Calculated properties

## monoclinic MgSiO3 [C2/m, no. 12]
DFT (PBE) results
mean shortest distance from Si to any other atom: 1.630 Å